First-principles data

Task: estimate the r2SCAN+rVV10 result for a W atom (in F5W; bonded to 5 F, and to Pt of the surface) of the adsorbed product of the step WF6 → WF5* + F* on bare Pt(111) (coverage 0.94 per nm²) (remark: the program warned about the relaxation's electronic state; the product may have lower forms).
Answer: distance from W to its nearest bonded F neighbour 1.86 Å, longest W–F bond 1.87 Å, length of the W-Pt bond to the substrate 2.46 Å and height above the topmost non-hydrogen atom of the adsorbate-free surface 2.7 Å